Q: What does GFN1-xTB (tight binding) give for InBi4Se7 (space group P-3m1) ((0001) plane strained biaxially by -1%)?
A: The volume is 25 Å³ per atom.

Q: What does HSEsol give for LaLu5Ru4Ni2 (space group I4/mmm)?
A: The volume is 18 Å³ per atom.

Q: What does GGA-PBEsol give for VFe2Al (space group Fm-3m) (-0.5% biaxial strain in the (001) plane)?
A: The volume is 11 Å³ per atom.

Q: What does r²SCAN give for Hf3GaC2 (space group P63/mmc)?
A: The volume is 15 Å³ per atom.

Q: What does PET-OMat-S (machine-learned potential) give for In2AsAl2P5 (space group I-4m2)?
A: The volume is 23 Å³ per atom.

Q: What does GGA-PBEsol give for RaSr4O5 (space group C2/m)?
A: The volume is 18 Å³ per atom.

Q: What does r²SCAN give for Mg3Y3RhAgCu (space group P-6)?
A: The volume is 22 Å³ per atom.

Q: What does r²SCAN+SOC give for WMo5N3 (space group P3m1) ((0001) plane strained biaxially by +1%)?
A: The volume is 12 Å³ per atom.